Simulation summary

Within DFT (r2SCAN), Ta5Nb4Pd2 [C2/m] is found to have a DOS at the Fermi level (SOC included) of 0.75 per eV per atom.